We ran ωB97M-V/SMD//B3LYP-D4 with no outer waters on [Cu(CHO2)(H2O)5]+ (solvent: water) (octahedral, doublet, ligand bound by 1 carboxyl O; ligand, in any protonation state: formate) and found that its WBI(Cu–O_carboxyl) is 0.25, its lowest Cu–OH2 Wiberg bond index is 0.07 and its maximum Cu–OH₂ Wiberg bond index is 0.19.